{"formula": "molybdenum trisulfide", "sg": "P-421m", "xc": "DFT (PBEsol)", "volume [Å³/atom]": 24.7}
{"formula": "Ga2Ni4FeMn", "sg": "P4/mmm", "xc": "HSE06 hybrid DFT", "calculated band gap [eV]": 0.00}
{"formula": "Co2MoTi3Si3", "sg": "Amm2", "case": "under biaxial strain of +2% in the (001) plane, other dimensions fixed", "xc": "r2SCAN+rVV10", "density of states within about 0.2 eV of the Fermi level [states/eV per atom]": 0.579}
{"formula": "Cu2RbCsF6", "sg": "I422", "case": "external pressure of 6 GPa", "xc": "r2SCAN+SOC", "volume [Å³/atom]": 13.5}
{"formula": "MoMgN2", "sg": "P3m1", "case": "P3m1 chemical order, 25% hetero-pairs", "xc": "mTASK", "density of states within about 0.4 eV of the Fermi level [states/eV per atom]": 0.252}
{"formula": "C6H6Te6", "sg": "P21/c", "xc": "r2SCAN+D3(BJ)", "volume [Å³/atom]": 18.7}
{"formula": "ZrSe2O6", "sg": "P-3m1", "xc": "r2SCAN+D3(BJ)", "hole mass (harmonic mean over directions) [m_e]": 1.949}
{"formula": "Al4Ga3InAs8", "sg": "C2", "case": "external pressure of 3 GPa", "xc": "HSE06 hybrid DFT", "longest distance from Ga to its first shell of neighbours [Å]": 2.452, "change in volume [%]": -3.752}
{"formula": "Ga2CoHf6", "sg": "P-62m", "case": "external pressure of 8 GPa", "xc": "DFT (PBEsol)", "density of states within about 0.2 eV of the Fermi level [states/eV per atom]": 1.042}
{"formula": "Ni3Pt2Fe3Mn2", "sg": "P4/mmm", "xc": "r2SCAN meta-GGA", "remark": "doubtful", "elastic constant C13 [GPa]": 150.9, "elastic constant C33 [GPa]": 257.1, "elastic constant C44 [GPa]": 95.36, "largest spin moment on one atom [μB]": 3.920, "Poisson's ratio (Hill average)": 0.312, "longitudinal speed of sound in a polycrystal [km/s]": 5.008}
{"formula": "C4H5N3O2", "sg": "P1", "case": "at 6 GPa", "xc": "PBEsol+D3(BJ)", "electron effective mass [m_e]": 1.99}
{"formula": "TiTaN", "sg": "P4/nmm", "xc": "optB88-vdW", "remark": "doubtful: it includes the strain energy of another functional's geometry", "formation energy [eV/atom]": -1.06}
{"formula": "CrV2CN2", "sg": "I4/mmm", "xc": "DFT (PBEsol)", "remark": "not the ground state", "magnetic moment [μB/atom]": 0.18}
{"formula": "AlPd7", "sg": "Fm-3m", "xc": "HSE06 hybrid DFT", "formation energy [eV/atom]": -0.41}
{"formula": "α-AgSbS2", "sg": "C2/c", "case": "-1.2% biaxial strain in the (100) plane", "xc": "r2SCAN meta-GGA", "longest distance from S to its first shell of neighbours [Å]": 2.632, "strain normal to the (100) plane [%]": 1.262}
{"formula": "Ti3Si5C8", "sg": "P3m1", "xc": "TASK", "calculated band gap [eV]": 1.24}
{"formula": "SnGa2ZnN4", "sg": "Pm", "xc": "GW (G₀W₀@PBE)", "calculated band gap [eV]": 0.97}
{"formula": "PdNb2S4", "sg": "C2/m", "xc": "SOGGA", "volume [Å³/atom]": 16.6}
{"formula": "TiMnCu2S4", "sg": "Fmm2", "case": "lattice fixed to that of Cu2MnZrS4", "xc": "HSE06 hybrid DFT", "remark": "doubtful", "hole mass (harmonic mean over directions) [m_e]": 2.915}
{"formula": "Y3NiZn2Al3", "sg": "P-62m", "xc": "DFT (PBEsol)", "density of states within about 0.2 eV of the Fermi level [states/eV per atom]": 0.698}
{"formula": "Ge5Si4C", "sg": "Imm2", "case": "(001) biaxial strain, ε = +1%", "xc": "GFN1-xTB (tight binding)", "density of states within about 0.2 eV of the Fermi level [states/eV per atom]": 0.049, "energy relative to the unstrained cell [meV/atom]": 1.710, "mean in-plane stress, positive in tension [GPa]": 1.405}
{"formula": "Al2Ir3Mn", "sg": "P4/mmm", "xc": "r2SCAN meta-GGA", "remark": "not the ground state", "magnetic moment [μB/atom]": 0.73}
{"formula": "SbGa3Se4Te2", "sg": "Cm", "case": "+1.6% uniaxial strain along [100]", "xc": "GW (G₀W₀@PBEsol)", "calculated smallest direct gap [eV]": 1.820}
{"formula": "Ga2Ir3Sr", "sg": "P6/mmm", "case": "[1-100], [11-20] shear strain component = +1.12%", "xc": "r2SCAN meta-GGA", "mean distance to the nearest neighbour [Å]": 2.650, "shortest distance from Ga to its first shell of neighbours [Å]": 2.534, "longest distance from Ga to its first shell of neighbours [Å]": 2.541}